Simulation summary

InGaZnO4 with an amorphous structure, 15 O atoms (those within 4 Å of the defect) at an O vacancy holding one H (charge +1; as H on metal; the missing O was bonded to 3 In; nearest metals In at 2.0 Å, In at 2.1 Å, In at 2.3 Å, Zn at 3.1 Å and In at 3.1 Å) / r2SCAN meta-GGA (remark: not checked against measurements; a learned potential made the glass; without the cell's charged background, about 0.2 eV higher per unit of positive charge) / average initial-state O 1s core-level binding energy shift relative to the same atoms in the defect-free structure -0.05 eV
amorphous SiO2 with 4.1 OH per 100 Å² of surface, reaction Ru(acac)2(CO)2 → Ru(acac)2(CO)* + CO (Ru(acac)2(CO)2 = bis(acetylacetonato)dicarbonylruthenium) at a full inhibitor layer of (dimethylamino)trimethylsilane (bound by SiMe3(NMe2) + H* → SiC3H9* + C2H7N; 2.8 per nm²), 1.45 nm² cell / HSE06-D3(BJ)//r2SCAN+rVV10 (remark: not checked against measurements; one patch of a glass that a learned potential made; the separated products may be too high; the slab has a lower form) / reaction energy to the fully separated products, referenced to the separated reactants 2.18 eV
amorphous HfO2 with 6.7 OH per 100 Å² of surface, butanoic acid adsorbed, 1.19 nm² cell / HSE06-D3(BJ)//r2SCAN+rVV10 (remark: not checked against measurements; one patch of a glass that a learned potential made) / molecular adsorption energy (negative if bound) -1.60 eV
Ti3AlC2 (titanium aluminum carbide 312) (No. 194), r2SCAN structure / r2SCAN meta-GGA / ballistic-limit conductance per cross-sectional area, current crossing the (0001) plane 0.169 ×10¹⁵ S/m² / ballistic-limit conductance per cross-sectional area, current crossing the (10-10) plane 0.451 ×10¹⁵ S/m² / ballistic-limit conductance per cross-sectional area, current crossing the (11-20) plane 0.436 ×10¹⁵ S/m² / ballistic-limit conductance per cross-sectional area, current crossing the (10-11) plane 0.447 ×10¹⁵ S/m²